| formula | case | method | remark | result |
|---|---|---|---|---|
| the aqueous cleavage of the Si-N bond of Si(OH)3-NHCH3 (a cluster model of SiCN) by acid hydrolysis with H3O⁺ | 3 further explicit waters, etchant at 1 mol/L, associative path | ωB97M-V/SMD//B3LYP-D4 | this method missed its lab check; the change with temperature is unreliable; ωB97M-V's Si-N barriers are far below those from measured etch rates | maximum Gibbs energy rise from the reactants or any minimum to a later transition state at 80 °C 34.3 kJ/mol; log₁₀(k_TST/s⁻¹) per bond (80 °C, [etchant] = 1 M) 7.8; maximum Gibbs energy rise from the reactants or any minimum to a later transition state at 160 °C 41.3 kJ/mol; log₁₀(k_TST/s⁻¹) per bond (160 °C, [etchant] = 1 M) 8.0 |
| Nb–O bond cleavage in NbO(OH)2-ONbO(OH)2 (a cluster model of Nb2O5) by HF2⁻ in aqueous solution | microsolvated by 3 extra waters, 1 mol/L etchant, metal binds the entering ligand first | ωB97M-V/SMD//B3LYP-D4 | this method missed its lab check; the change with temperature is unreliable; the metal has fewer neighbors than in many solids, so may react far more easily than its film; the metal may hold too few waters; ωB97M-V's barriers on metals are below measured ones; forms with a further bridge, which can be much lower, were left out | maximum Gibbs energy rise from the reactants or any minimum to a later transition state at 80 °C 47.3 kJ/mol; log₁₀(k_TST/s⁻¹) per bond (80 °C, [etchant] = 1 M) 5.9 |
| NH3-induced Ge-Ge bond breaking in Ge(GeH3)(OH)2-GeH3 (a germanium cluster model) in water | 3 extra explicit H2O, [etchant] = 1 M, direct route, no adduct | ωB97M-V/SMD//B3LYP-D4 | this method missed its lab check; the change with temperature is unreliable; ωB97M-V's barriers for Ge and SiGe are far above those from measured etch rates | maximum Gibbs energy rise from the reactants or any minimum to a later transition state at 80 °C 141.7 kJ/mol; log₁₀(k_TST/s⁻¹) per bond (80 °C, [etchant] = 1 M) -8.1 |
| the aqueous oxidation of the Si-Si bond of Si(SiH3)2(OH)-SiH3 (a cluster model of silicon) by HOCl | 3 further explicit waters, etchant at 1 mol/L, one-step oxidation | ωB97M-V/SMD//B3LYP-D4 | this method missed its lab check; the change with temperature is unreliable | maximum Gibbs energy rise from the reactants or any minimum to a later transition state at 80 °C 86.9 kJ/mol; log₁₀(k_TST/s⁻¹) per bond (80 °C, [etchant] = 1 M) 0.0 |
| HF attack on a Ga(OH)2(H2O)-SbH2 cluster representing GaSb with Ga–Sb bond rupture in aqueous medium | microsolvated by 3 extra waters, 1 mol/L etchant, metal binds the entering ligand first | ωB97M-V/SMD//B3LYP-D4 | this method missed its lab check; the change with temperature is unreliable; the metal has fewer neighbors than in many solids, so may react far more easily than its film; the metal may hold too few waters; ωB97M-V's barriers on metals are below measured ones | maximum Gibbs energy rise from the reactants or any minimum to a later transition state at 80 °C 109.9 kJ/mol; log₁₀(k_TST/s⁻¹) per bond (80 °C, [etchant] = 1 M) -3.4 |
| In–O bond cleavage in In(OH)F(H2O)-OIn(OH)2(H2O) (a cluster model of In2O3) by HF2⁻ in aqueous solution | microsolvated by 3 extra waters, 1 mol/L etchant, metal binds the entering ligand first | ωB97M-V/SMD//B3LYP-D4 | this method missed its lab check; the change with temperature is unreliable; rough, as its top isn't a saddle; the metal has fewer neighbors than in many solids, so may react far more easily than its film; the metal may hold too few waters; ωB97M-V's barriers on metals are below measured ones; forms with a further bridge, which can be much lower, were left out | maximum Gibbs energy rise from the reactants or any minimum to a later transition state at 80 °C 44.5 kJ/mol; log₁₀(k_TST/s⁻¹) per bond (80 °C, [etchant] = 1 M) 6.3 |
| HF2⁻-induced rupture of the Ge–H bond of GeF3-H in aqueous media | 3 extra explicit H2O, [etchant] = 1 M, associative pathway | ωB97M-V/SMD//B3LYP-D4 | this method missed its lab check; the change with temperature is unreliable; ωB97M-V's barriers for Ge and SiGe are far above those from measured etch rates | maximum Gibbs energy rise from the reactants or any minimum to a later transition state at 80 °C 57.2 kJ/mol; log₁₀(k_TST/s⁻¹) per bond (80 °C, [etchant] = 1 M) 4.4 |
| oxidation of the Ge–Si bond in the SiGe cluster model GeH2(SiH3)-SiH3 by H2SO5 in aqueous solution | +3 explicit H2O, [preassociated etchant] = 1 M, one-step oxidation | ωB97M-V/SMD//B3LYP-D4 | this method missed its lab check; the change with temperature is unreliable; ωB97M-V's barriers for Ge and SiGe are far above those from measured etch rates | maximum Gibbs energy rise from the reactants or any minimum to a later transition state at 80 °C 139.8 kJ/mol; common logarithm of the transition-state theory (TST) rate per bond per second with 1 molar pre-associated etchant at 80 °C -7.8; maximum Gibbs energy rise from the reactants or any minimum to a later transition state at 130 °C 148.4 kJ/mol; common logarithm of the transition-state theory (TST) rate per bond per second with 1 molar pre-associated etchant at 130 °C -6.3 |
| aqueous Si–N bond cleavage in Si(NH2)3-NHSi(OH)3 (Si3N4 cluster model) by H2O with the assistance of H3PO4 | 3 extra explicit H2O, [etchant] = 1 M, associative pathway | ωB97M-V/SMD//B3LYP-D4 | this method missed its lab check; the change with temperature is unreliable; probably overstates the barrier, as another protonated group would leave first; another path, with a much lower barrier, may be taken instead; ωB97M-V's Si-N barriers are far below those from measured etch rates | Gibbs free energy of activation ΔG‡ at 80 °C for the greatest climb from the reactants or any previously reached minimum (whether or not on the path) 85.9 kJ/mol; log₁₀(k_TST/s⁻¹) per bond (80 °C, [etchant] = 1 M) 0.2; Gibbs free energy of activation ΔG‡ at 160 °C for the greatest climb from the reactants or any previously reached minimum (whether or not on the path) 85.3 kJ/mol; log₁₀(k_TST/s⁻¹) per bond (160 °C, [etchant] = 1 M) 2.7 |
| aqueous cleavage of the Si-C bond of Si(OH)3-CH2OH (a cluster model of a low-k film, as made or after a plasma) by OH⁻ | 3 extra explicit H2O, [etchant] = 1 M, associative pathway | ωB97M-V/SMD//B3LYP-D4 | this method missed its lab check; the change with temperature is unreliable | maximum Gibbs energy rise from the reactants or any minimum to a later transition state at 80 °C 114.8 kJ/mol; log₁₀(k_TST/s⁻¹) per bond (80 °C, [etchant] = 1 M) -4.1 |
| aqueous cleavage of the Si-O bond of Si(OH)2(O⁻)-OSiH3 (a cluster model of SiO2 in an alkali) by HF with H3O⁺ | 3 extra explicit H2O, [preassociated etchant] = 1 M, associative mechanism | ωB97M-V/SMD//B3LYP-D4 | this method missed its lab check; the change with temperature is unreliable | maximum Gibbs energy rise from the reactants or any minimum to a later transition state at 80 °C 33.4 kJ/mol; common logarithm of the transition-state theory (TST) rate per bond per second with 1 molar pre-associated etchant at 80 °C 7.9 |
| the aqueous cleavage of the Si-N bond of Si(OH)3-NHSiH3 (a cluster model of silicon nitride) by HF2⁻ with NH4⁺ | 3 further explicit waters, etchant at 1 mol/L, its parts already together, associative path | ωB97M-V/SMD//B3LYP-D4 | this method missed its lab check; the change with temperature is unreliable; ωB97M-V's Si-N barriers are far below those from measured etch rates | maximum Gibbs energy rise from the reactants or any minimum to a later transition state at 80 °C 58.3 kJ/mol; common logarithm of the transition-state theory (TST) rate per bond per second with 1 molar pre-associated etchant at 80 °C 4.2 |
| rupture of the Si–N linkage of SiF3-N(SiH3)2, a molecular model of silicon nitride, by HF together with acetic acid in aqueous medium | 3 extra explicit H2O, [preassociated etchant] = 1 M, associative mechanism | ωB97M-V/SMD//B3LYP-D4 | this method missed its lab check; the change with temperature is unreliable; ωB97M-V's Si-N barriers are far below those from measured etch rates | Gibbs free energy of activation ΔG‡ at 80 °C for the greatest climb from the reactants or any previously reached minimum (whether or not on the path) 38.3 kJ/mol; common logarithm of the transition-state theory (TST) rate per bond per second with 1 molar pre-associated etchant at 80 °C 7.2 |
| cleavage of the silicon–chlorine bond by aqueous F⁻ on a halogen-etched silicon surface modeled as a Si(SiH3)3–Cl cluster | no further explicit waters, etchant at 1 mol/L, direct path with no adduct | ωB97M-V/SMD//B3LYP-D4 | this method missed its lab check; the change with temperature is unreliable; rough, as its top isn't a saddle; with so few waters the separated reactants lie too high, so the etchant seems too reactive | maximum Gibbs energy rise from the reactants or any minimum to a later transition state at 80 °C 24.1 kJ/mol; log₁₀(k_TST/s⁻¹) per bond (80 °C, [etchant] = 1 M) 9.3 |
| aqueous cleavage of the P-O bond of [PH(O)2-OCH2CH3]⁻ by acid hydrolysis with H3O⁺ | 3 extra explicit H2O, [etchant] = 1 M, direct route, no adduct | ωB97M-V/SMD//B3LYP-D4 | this method missed its lab check; the change with temperature is unreliable | maximum Gibbs energy rise from the reactants or any minimum to a later transition state at 80 °C 113.6 kJ/mol; log₁₀(k_TST/s⁻¹) per bond (80 °C, [etchant] = 1 M) -3.9; maximum Gibbs energy rise from the reactants or any minimum to a later transition state at 160 °C 128.4 kJ/mol; log₁₀(k_TST/s⁻¹) per bond (160 °C, [etchant] = 1 M) -2.5 |
| the aqueous oxidation of the Si-Si bond of Si(BH3⁻)(SiH3)(OH)-SiH3 (a cluster model of silicon with boron) by H2O2 | 3 further explicit waters, etchant at 1 mol/L, one-step oxidation | ωB97M-V/SMD//B3LYP-D4 | this method missed its lab check; the change with temperature is unreliable | maximum Gibbs energy rise from the reactants or any minimum to a later transition state at 80 °C 140.2 kJ/mol; log₁₀(k_TST/s⁻¹) per bond (80 °C, [etchant] = 1 M) -7.9 |
| reaction of the silicon oxynitride model cluster Si(OSiH3)3-NHSiH3 with HF and H3O⁺ in water to break the Si–N bond | 3 extra explicit H2O, [preassociated etchant] = 1 M, associative mechanism | ωB97M-V/SMD//B3LYP-D4 | this method missed its lab check; the change with temperature is unreliable; ωB97M-V's Si-N barriers are far below those from measured etch rates | maximum Gibbs energy rise from the reactants or any minimum to a later transition state at 80 °C 45.5 kJ/mol; common logarithm of the transition-state theory (TST) rate per bond per second with 1 molar pre-associated etchant at 80 °C 6.1 |
| rupture of the Si–N linkage of the Si(NH2)2-NH moiety in a ring-shaped silicon nitride model cluster, Si(NH2)2NH(SiH2NH)2, by the HF2⁻ ion in water | 3 extra explicit H2O, [etchant] = 1 M, associative pathway | ωB97M-V/SMD//B3LYP-D4 | this method missed its lab check; the change with temperature is unreliable; ωB97M-V's Si-N barriers are far below those from measured etch rates | maximum Gibbs energy rise from the reactants or any minimum to a later transition state at 80 °C 58.5 kJ/mol; log₁₀(k_TST/s⁻¹) per bond (80 °C, [etchant] = 1 M) 4.2 |
| hydrolytic cleavage of the Si–H bond in SiH(SiH3)2-H (a cluster representing silicon) in liquid water | adduct-free direct route in pure H₂O, 2 explicit waters in addition to the reactants | ωB97M-V/SMD//B3LYP-D4 | this method missed its lab check; the change with temperature is unreliable | maximum Gibbs energy rise from the reactants or any minimum to a later transition state at 80 °C 155.7 kJ/mol; base-10 logarithm of the per-bond Eyring rate (s⁻¹) in neat water at 80 °C -10.2; maximum Gibbs energy rise from the reactants or any minimum to a later transition state at 160 °C 170.3 kJ/mol; base-10 logarithm of the per-bond Eyring rate (s⁻¹) in neat water at 160 °C -7.6 |
| aqueous cleavage of the Ge-Ge bond of Ge(GeH3)(OH)2-GeH3 (a cluster model of germanium) by two HF | 3 extra explicit H2O, [preassociated etchant] = 1 M, associative mechanism | ωB97M-V/SMD//B3LYP-D4 | this method missed its lab check; the change with temperature is unreliable; a lower path may exist; ωB97M-V's barriers for Ge and SiGe are far above those from measured etch rates | maximum Gibbs energy rise from the reactants or any minimum to a later transition state at 80 °C 155.5 kJ/mol; common logarithm of the transition-state theory (TST) rate per bond per second with 1 molar pre-associated etchant at 80 °C -10.1 |
| hydrolytic scission, facilitated by aqueous H3PO4, of the silicon–nitrogen bond in SiH2(NH2)-NHSiH3 (a cluster representing hydrogen-rich nitride or polysilazane) | 3 extra explicit H2O, [etchant] = 1 M, associative pathway | ωB97M-V/SMD//B3LYP-D4 | this method missed its lab check; the change with temperature is unreliable; probably overstates the barrier, as another protonated group would leave first; ωB97M-V's Si-N barriers are far below those from measured etch rates | maximum Gibbs energy rise from the reactants or any minimum to a later transition state at 80 °C 35.3 kJ/mol; log₁₀(k_TST/s⁻¹) per bond (80 °C, [etchant] = 1 M) 7.6; maximum Gibbs energy rise from the reactants or any minimum to a later transition state at 160 °C 36.7 kJ/mol; log₁₀(k_TST/s⁻¹) per bond (160 °C, [etchant] = 1 M) 8.5 |
| Si–O bond cleavage by aqueous HF2⁻ at Si(OH)2-O in the Si(OH)2O(SiH2O)2 ring (a cluster model of strained SiO2) | 3 extra explicit H2O, [etchant] = 1 M, associative pathway | ωB97M-V/SMD//B3LYP-D4 | this method missed its lab check; the change with temperature is unreliable | maximum Gibbs energy rise from the reactants or any minimum to a later transition state at 80 °C 49.2 kJ/mol; log₁₀(k_TST/s⁻¹) per bond (80 °C, [etchant] = 1 M) 5.6 |
| NH3-assisted hydrolysis of the Si-F bond of Si(SiH3)3-F (cluster model of halogen-etched Si) in water | 3 extra explicit H2O, [etchant] = 1 M, associative pathway | ωB97M-V/SMD//B3LYP-D4 | this method missed its lab check; the change with temperature is unreliable | maximum Gibbs energy rise from the reactants or any minimum to a later transition state at 80 °C 44.6 kJ/mol; log₁₀(k_TST/s⁻¹) per bond (80 °C, [etchant] = 1 M) 6.3 |
| aqueous cleavage of the Si-O bond of SiH(SiH3)2-OH (a cluster model of silicon) by F⁻ | 3 extra explicit H2O, [etchant] = 1 M, associative pathway | ωB97M-V/SMD//B3LYP-D4 | this method missed its lab check; the change with temperature is unreliable | maximum Gibbs energy rise from the reactants or any minimum to a later transition state at 80 °C 94.7 kJ/mol; log₁₀(k_TST/s⁻¹) per bond (80 °C, [etchant] = 1 M) -1.1 |